{"formula": "NbVSi(001) slab", "sg": "Pnma, #62", "case": "7.9 Å film", "xc": "HSE", "remark": "doubtful: it includes the strain energy of another functional's geometry", "surface energy σ [J/m²]": 3.10}
{"formula": "BaSrPd₂P₂", "sg": "P-3m1, #164", "xc": "r²SCAN", "theoretical energy gap [eV]": 0.00}
{"formula": "Cs₂CuAuCl₂Br₄(100) slab", "sg": "I4/mmm, #139", "case": "14.9 Å film", "xc": "r²SCAN", "electron affinity [eV]": 5.25}
{"formula": "CsMnBr₃ (cesium manganese tribromide)", "sg": "P6₃/mmc, #194", "xc": "GGA-PBEsol", "remark": "not the ground state", "magnetization M [Bohr magnetons per atom]": 1.00}
{"formula": "W3Mo", "sg": "C2/m", "case": "Pb substituting for Mo, 1 in 8", "xc": "vdW-DF3-opt2", "remark": "doubtful: it includes the strain energy of another functional's geometry", "substitution energy E_sub [eV]": 2.84}
{"formula": "WSnS₄", "sg": "P-3m1, #164", "xc": "r2SCAN+D3(BJ)", "theoretical energy separation between the highest filled and lowest empty states [eV]": 0.000}
{"formula": "Cu₃AuAg₂Zn₈", "sg": "Pm, #6", "xc": "PET-OMat-S (machine-learned potential)", "remark": "doubtful", "enthalpy of mixing ΔH_mix from the R-3m end members Au₂AgZn₄ and Cu₂AgZn₄ [meV per atom]": 9.434}
{"formula": "Nb₃Ru₅Co₂Ag₂", "sg": "Pm, #6", "case": "neutral Ag_Ru (next to 2 Co, 4 Nb and 6 Ru), 24-atom cell, from the pure elements", "xc": "GGA-PBEsol", "E_form [eV]": 1.18}
{"formula": "AgAl(100) slab", "sg": "P4/mmm, #123", "case": "12.8 Å film", "xc": "SOGGA", "WF [eV]": 4.16}
{"formula": "ScBi2SbSe6", "case": "sheet", "xc": "HISS", "remark": "doubtful", "electron affinity [eV]": 4.79}
{"formula": "Pd₅SnTe₂", "case": "neutral Pd_Sn in a sheet, 32-atom cell, from the pure elements", "xc": "SOGGA", "remark": "doubtful: it includes the strain energy of another functional's geometry", "E_form [eV]": 2.50}
{"formula": "Ta₄Nb₂Si₂C₇P", "sg": "Pm, #6", "case": "close pair", "xc": "GGA-PBEsol", "remark": "doubtful: the cells may differ in a second way, such as a distortion that only some of them made, so their differences needn't come from the stated change", "pair interaction energy (negative = attractive) [eV]": -4.003}
{"formula": "InRhBr₆", "sg": "C2, #5", "xc": "vdW-DF-cx", "remark": "doubtful", "mh* (harmonic average over directions) [mₑ]": 1.873}
{"formula": "Rh5Zn", "sg": "P4/mmm", "xc": "r²SCAN", "ΔEf [eV per atom]": -0.10}
{"formula": "CaNbBi₂O₈(010) slab", "sg": "Cmmm, #65", "case": "7.1 Å film", "xc": "r2SCAN+D3(BJ)-ATM", "WF [eV]": 6.13}
{"formula": "NiAs-type NbS", "sg": "P63/mmc", "case": "(10-10) surface, 8.5 Å film", "xc": "HSE", "theoretical energy gap [eV]": 0.00}
{"formula": "4H-BaCrO3", "sg": "P63/mmc", "case": "La substituting for Ba (site 1 of 2), 1 in 8", "xc": "GGA-PBEsol", "remark": "not the ground state", "density of states within about 0.4 eV of the Fermi energy [states/eV per atom]": 0.433, "spin polarization near EF [%]": 88.54, "net magnetic moment of the simulation cell (spin only) [μ_B]": 16.94, "largest local magnetic moment (spin contribution) [μ_B]": 1.951}
{"formula": "MgRh3In2", "sg": "P4/mmm", "xc": "GGA-PBEsol", "density of states within about 0.2 eV of the Fermi energy [states/eV per atom]": 0.243, "Voigt–Reuss–Hill shear modulus [GPa]": 77.87, "E_VRH [GPa]": 200.6, "elastic modulus C11 [GPa]": 234.7, "elastic modulus C12 [GPa]": 120.9, "elastic modulus C13 [GPa]": 116.9}
{"formula": "Cu₂Al(001) slab", "sg": "I4₁/amd, #141", "case": "16.7 Å film", "xc": "r2SCAN+D3(BJ)-ATM", "density of states within about 0.2 eV of the Fermi energy [states/eV per atom]": 0.261}
{"formula": "IrIn₃", "sg": "Cmcm, #63", "xc": "PET-OMAD-S (machine-learned potential)", "ΔEf [eV per atom]": -0.17}
{"formula": "NbRhCo₂", "sg": "P4/mmm, #123", "xc": "vdW-DF-cx", "remark": "doubtful: the cells may differ in a second way, such as a distortion that only some of them made, so their differences needn't come from the stated change", "density of states within about 0.4 eV of the Fermi energy [states/eV per atom]": 0.983}
{"formula": "Rb₂NiBr₅", "sg": "I4mm, #107", "case": "Ba_Rb, 1 in 8", "xc": "r²SCAN", "unit-cell parameter a [Å]": 7.531, "c lattice constant [Å]": 9.720, "mean distance between the dopant and its 10 nearest neighbours [Å]": 3.476, "change in average atomic volume [%]": 0.110}
{"formula": "V₂WRh(110) slab", "sg": "P4/mmm, #123", "case": "4.3 Å film", "xc": "r2SCAN+SOC", "density of states within about 0.2 eV of the Fermi energy [states/eV per atom]": 0.895}
{"formula": "Sn₃Ge₇", "sg": "I-4m2, #119", "case": "neutral V_Sn (next to 4 Sn), 30-atom cell, Ge-rich", "xc": "BEEF-vdW", "remark": "doubtful: it includes the strain energy of another functional's geometry", "E_form [eV]": -0.40}